First-principles data

[r2SCAN+rVV10] Si(111):Cl with a single Cl on every topmost Si atom, Al atom (in C2H6Al; bonded to 2 C, and to Cl of the surface) of reacted AlMe3 (split into C2H6AlCl (with Cl from the slab, with no bond to the surface) and CH3 (on Si)), coverage 0.87 per nm² (remark: other products may be lower): bond length Al-C = 1.94 Å, bond length Al-Cl (to the surface) = 2.12 Å, height above the adsorbate-free surface's top heavy atom = 2.9 Å
[r2SCAN+rVV10] α-cristobalite SiO2(101) slab with single (Q3) silanols at a coverage of 4.9 nm⁻², Al atom (in CH3AlCl; bonded to C and Cl, and to 2 O of the surface) of the adsorbed product of the step O-H* + AlMe2Cl → O-AlMeCl* + CH4, coverage 0.61 per nm² (remark: the product may have lower forms): bond length Al-C = 1.94 Å, bond length Al-Cl = 2.15 Å, shortest bond length Al-O (to the surface) = 1.73 Å, longest bond length Al-O (to the surface) = 1.95 Å, height above the adsorbate-free surface's top heavy atom = 0.9 Å
[r2SCAN+rVV10] AlN(10-10) fully covered with Al-NH2 and N-H groups (one NH2 per top Al, one H per top N), Al atom (in C2H5Al; bonded to C, and to 3 N of the surface) of the adsorbed product of the step N-H* + N-AlEt2* → (N)2AlEt* + C2H6 (earlier: AlEt3 monomer binds at N-H and loses Et as C2H6), coverage 1.08 per nm² (remark: the product may have lower forms): bond length Al-C = 1.97 Å, shortest bond length Al-N (to the surface) = 1.91 Å, longest bond length Al-N (to the surface) = 2.03 Å, height above the adsorbate-free surface's top heavy atom = 0.0 Å
[r2SCAN+rVV10] uncovered (0001) face of ruthenium, Al atom (in CH3AlCl; bonded to C and Cl, and to 3 Ru of the surface) of reacted AlMeCl2 (split into CH3AlCl (on Ru) and Cl (on Ru)), coverage 0.99 per nm² (remark: other products may be lower): bond length Al-C = 1.95 Å, bond length Al-Cl = 2.31 Å, shortest bond length Al-Ru (to the surface) = 2.54 Å, longest bond length Al-Ru (to the surface) = 2.88 Å, height above the adsorbate-free surface's top heavy atom = 2.1 Å
[r2SCAN+rVV10] uncovered (110) face of molybdenum, Al atom (bonded to 2 C and Cl, and to 3 Mo of the surface) of intact adsorbed AlMe2Cl, coverage 0.89 per nm² (remark: at best metastable, as a reacted form is lower): bond length Al-C = 1.98 Å, bond length Al-Cl = 2.30 Å, shortest bond length Al-Mo (to the surface) = 2.71 Å, longest bond length Al-Mo (to the surface) = 2.74 Å, height above the adsorbate-free surface's top heavy atom = 2.2 Å